Compound & Symmetry & System & Method & Bond angle Si-O-Si [degrees] \\
\hline
β-Si3N4 & - & pair made of a vacant N site and an O substitutional on N, charge -1, Cs symmetry, atom: the defect's O, with 2 Si as neighbours & r²SCAN & 130 \\
diamond cubic Si & #227 & pair made of an O interstitial and a N substitutional, charge -1, C1 symmetry, atom: the defect's O, with 2 Si as neighbours & r²SCAN & 152 \\
α-quartz SiO2 & P3221 & interstitial O, charge -2, C1 symmetry, atom: the defect's O, with 2 Si as neighbours & r²SCAN & 98 \\
4H-SiC & - & pair made of an O interstitial and a F substitutional on C, 4H polytype, charge +1, Cs symmetry, atom: the defect's O, with 2 Si as neighbours & r²SCAN & 151 \\